Calculated properties

Compound	System	Functional	Remark	Result
reaction [Cr(C₂O₄)(H₂O)₄]⁺(aq) ⇌ [Cr(C₂O₄)(OH)(H₂O)₃](aq) + H⁺(aq)	ligand, in any protonation state: oxalate	LC-ωPBE-D3(BJ)/SMD//B3LYP-D4 with no outer waters and a literature proton hydration energy	the same calculation in ωB97M-V/SMD missed its lab check; the method's mean absolute error on like measurements is 4.1 log units	−log Ka at 25 °C 1.9
ionization equilibrium [Ba(C₂H₄NO₂)(H₂O)₈]⁺ ⇌ H⁺ + [Ba(C₂H₄NO₂)(OH)(H₂O)₆] + H₂O in aqueous media	ligand, in any protonation state: glycinate	ωB97M-V/C-PCM//B3LYP-D4 with no outer waters and a literature proton hydration energy	the same calculation in ωB97M-V/SMD missed its lab check	−log Ka at 25 °C 17.4
reaction [Te(C₄H₃O₆)(OH)₄]⁻(aq) ⇌ [Te(C₄H₂O₆)(OH)₄]²⁻(aq) + H⁺(aq)	ligand, in any protonation state: L-tartrate	PBE0-D3(BJ)/SMD//B3LYP-D4 with 12 explicit outer waters	the same calculation in ωB97M-V/SMD missed its lab check; the method's mean absolute error on like measurements is 2.2 log units	−log Ka at 25 °C 0.8
the aqueous equilibrium [TiO(C4H6O6)(H2O)4]²⁺ ⇌ [Ti(C4H5O6)(OH)2(H2O)2]⁺ + H2O + H⁺	ligand, in any protonation state: L-tartrate	ωB97M-V/SMD//B3LYP-D4 with no outer waters and a literature proton hydration energy	this method missed its lab check; the method's mean absolute error on like measurements is 4.1 log units	−log Ka at 25 °C -8.0; standard molar Gibbs energy of reaction at 25 °C -45.8 kJ mol⁻¹
H⁺ release from [Sc(HSO₄)(H₂O)₆]²⁺ yielding [Sc(SO₄)(H₂O)₅]⁺ + H₂O in water	ligand, in any protonation state: sulfate	ωB97M-V/SMD//B3LYP-D4 with 12 explicit outer waters	this method missed its lab check; the method's mean absolute error on like measurements is 1.6 log units	−log Ka at 25 °C -4.1; standard molar Gibbs energy of reaction at 25 °C -23.3 kJ mol⁻¹
dissociation of aqueous [Au(CH₃N₅)(OH)(H₂O)₂]²⁺ into [Au(CH₃N₅)(OH)₂(H₂O)]⁺ and H⁺	ligand, in any protonation state: 5-aminotetrazolate	DLPNO-CCSD(T)/CBS//B3LYP-D4 plus ωB97M-V/SMD solvation with no outer waters and a literature proton hydration energy	the same calculation in ωB97M-V/SMD missed its lab check; the method's mean absolute error on like measurements is 4.4 log units	−log Ka at 25 °C -8.9
reaction [Sr(C₂H₄NO₂)(H₂O)₇]⁺(aq) ⇌ [Sr(C₂H₄NO₂)(OH)(H₂O)₆](aq) + H⁺(aq)	ligand, in any protonation state: glycinate	ωB97M-V/SMD//B3LYP-D4 with 12 explicit outer waters	this method missed its lab check; the method's mean absolute error on like measurements is 1.6 log units	−log Ka at 25 °C 9.8; standard molar Gibbs energy of reaction at 25 °C 55.7 kJ mol⁻¹
acid–base equilibrium [Ga(C₂H₃N₃)₂(H₂O)₄]³⁺ ⇌ H⁺ + [Ga(C₂H₃N₃)₂(OH)(H₂O)₃]²⁺ in aqueous medium	ligand, in any protonation state: 1,2,4-triazole	ωB97M-V/C-PCM//B3LYP-D4 with no outer waters and a literature proton hydration energy	the same calculation in ωB97M-V/SMD missed its lab check	−log Ka at 25 °C -8.0
acid–base equilibrium [Bi(C₂H₈N₂)(H₂O)₅]³⁺ ⇌ H⁺ + [Bi(C₂H₈N₂)(OH)(H₂O)₄]²⁺ in aqueous medium	ligand, in any protonation state: ethylenediamine	ωB97M-V/SMD//B3LYP-D4 with 12 explicit outer waters plus a DLPNO-CCSD(T) correction found without them	the same calculation in ωB97M-V/SMD missed its lab check; the method's mean absolute error on like measurements is 1.9 log units	−log Ka at 25 °C -0.8
dissociation of aqueous [Fe(C₂H₈N₂)(H₂O)₄]²⁺ into [Fe(C₂H₈N₂)(OH)(H₂O)₃]⁺ and H⁺	ligand, in any protonation state: ethylenediamine	r²SCAN-D4/SMD//B3LYP-D4 with no outer waters and a literature proton hydration energy	the same calculation in ωB97M-V/SMD missed its lab check; the method's mean absolute error on like measurements is 4.0 log units	−log Ka at 25 °C 9.3
dissociation of aqueous [Ni(C₂H₃N₃)₂(H₂O)₄]²⁺ into [Ni(C₂H₂N₃)(C₂H₃N₃)(H₂O)₄]⁺ and H⁺	ligand, in any protonation state: 1,2,4-triazole	PBE0-D3(BJ)/SMD//B3LYP-D4 with 12 explicit outer waters	the same calculation in ωB97M-V/SMD missed its lab check; the method's mean absolute error on like measurements is 2.2 log units	−log Ka at 25 °C 6.3
equilibrium [Ag(C₂O₄)(H₂O)₂]⁻ ⇌ [Ag(C₂O₄)(OH)]²⁻ + H₂O + H⁺ in aqueous solution	ligand, in any protonation state: oxalate	ωB97M-V/SMD//B3LYP-D4 with 12 explicit outer waters plus a DLPNO-CCSD(T) correction found without them	the same calculation in ωB97M-V/SMD missed its lab check; the method's mean absolute error on like measurements is 1.9 log units	−log Ka at 25 °C 9.4
the aqueous equilibrium [Hf(C4H4O6)(H2O)6]²⁺ ⇌ [Hf(C4H3O6)(H2O)5]⁺ + H2O + H⁺	ligand, in any protonation state: L-tartrate	r²SCAN-D4/SMD//B3LYP-D4 with no outer waters and a literature proton hydration energy	the same calculation in ωB97M-V/SMD missed its lab check; the method's mean absolute error on like measurements is 4.0 log units	−log Ka at 25 °C -3.9
uptake of one H₂O molecule by [Bi(C₂H₅O₇P₂)(H₂O)₄](aq) yielding [Bi(C₂H₅O₇P₂)(OH)(H₂O)₄]⁻(aq) plus H⁺(aq)	ligand, in any protonation state: 1-hydroxyethane-1,1-diphosphonate	PBE0-D3(BJ)/SMD//B3LYP-D4 with no outer waters and a literature proton hydration energy	the same calculation in ωB97M-V/SMD missed its lab check; the method's mean absolute error on like measurements is 4.1 log units	−log Ka at 25 °C 6.4
ionization of [Sc(C₆H₅O₇)(H₂O)₄] in water to its conjugate base [Sc(C₆H₅O₇)(OH)(H₂O)₃]⁻ and H⁺	ligand, in any protonation state: citrate	PBE0-D3(BJ)/SMD//B3LYP-D4 with no outer waters and a literature proton hydration energy	the same calculation in ωB97M-V/SMD missed its lab check; the method's mean absolute error on like measurements is 4.1 log units	−log Ka at 25 °C 10.0
dissociation of aqueous [Ce(C₄H₅O₆)(H₂O)₆]²⁺ into [Ce(C₄H₄O₆)(H₂O)₆]⁺ and H⁺	ligand, in any protonation state: L-tartrate	r²SCAN-D4/SMD//B3LYP-D4 with 12 explicit outer waters	the same calculation in ωB97M-V/SMD missed its lab check; the method's mean absolute error on like measurements is 2.6 log units; Ce's f orbital was held fixed, which can move it by several kJ/mol	−log Ka at 25 °C 2.9